DFT results

Crystal, System, Theory, Remark, "C 1s binding energy (referenced to the vacuum level of the adsorbate-free surface, calibrated to one measured line) [eV]"
"dehydrated amorphous SiO2 with strained, exposed Si sites and 1.4 free OH/nm²", "C atom (in C4H10Al; bonded to 3 H and C; one of 2 alike) of reacted AlEt3 (split into C4H10Al (on O) and C2H5 (on Si)), adsorbate coverage of 0.69 per nm²", PBEsol ΔSCF on r2SCAN+rVV10 geometries, "its lab check passed, but had no case like this; one small patch, and a learned potential made the glass; the surface is metastable, as it has a lower form; other products may be lower", 290.08